Computed values

We ran PBEsol+DMFT on tetragonal NiPt4Fe4 in I4/mmm, no. 139 and found that its long-time d-shell moment in the paramagnet (maximum over sites) is 2.448 Bohr magnetons and its largest instantaneous d-shell magnetic moment is 2.737 Bohr magnetons.